First-principles data

According to r2SCAN, an O atom (bonded to 2 Ga and 1 Zn; 3.08 Å from the defect) (the lower in coupling of 2 such) at an O vacancy (charge +2; the missing O was bonded to 1 Ga and 3 Zn; nearest metals Ga at 2.0 Å, Zn at 2.1 Å, Zn at 2.7 Å, Zn at 2.8 Å and Ga at 3.4 Å) in amorphous In-Ga-Zn-O (In:Ga:Zn = 1:3:6) (remark: such values missed their lab check; a learned potential made the glass) has a quadrupole coupling C_Q of ¹⁷O of 5.40 MHz and a field-gradient asymmetry η of 0.51.
At the r²SCAN+rVV10 level, a Pca2_1 Hf<sub>0.5</sub>Zr<sub>0.5</sub>O<sub>2</sub>(111) ferroelectric capacitor with Ir(111) electrodes under short-circuit boundary conditions (6 cation planes thick, ordered alloy, fcc Ir strained to fit the film, abrupt single-domain model, polarization counted from cubic fluorite, polarized from bottom to top, with one O vacancy just under cation plane 2 from the bottom (by its place in the cubic fluorite), on a site that is threefold in the bulk, one per 45 Å², neutral cell) (remark: not checked against measurements; includes a local reversal of the film's polarization; the defect may be spread over several sites) shows a vacancy formation energy (relative to O2 at 0 K, uncorrected) of 4.72 eV.
According to harmonic transition-state theory on RPBE//rev-vdW-DF2, the elementary step Si<sub>3</sub>H<sub>8</sub>* → SiH<sub>3</sub>SiH<sub>2</sub>SiH<sub>2</sub>* + H* on tetragonal WSi<sub>2</sub>(112) (Si termination) with N(CH<sub>3</sub>)<sub>2</sub> pre-adsorbed at 4.0 per nm² (in-plane cell area 1.24 nm²) has a log10 of the backward rate constant in s⁻¹ (300 °C, per site at unit coverages) of 1.3 and a log10 of the reaction probability per collision from the gas (300 °C, if the layer doesn't block it) of -19.6.
According to transition-state theory on r²SCAN+rVV10, one N2 molecule in amorphous GeSe2 (at one cell's bottleneck, centred 2.51 Å from the nearest atom of the undisturbed glass, closest contact N to Se 2.97 Å) (remark: not checked against measurements; a learned potential made the glass; uncertain by an order of magnitude or more; a real film may be far more permeable) has a log10 of the permeability in mol/(m s Pa) (that cell's, dilute gas, 25 °C) of -26.0, a log10 of the permeability in mol/(m s Pa) (that cell's, dilute gas, 200 °C) of -21.8 and a log10 of the permeability in mol/(m s Pa) (that cell's, dilute gas, 400 °C) of -19.6.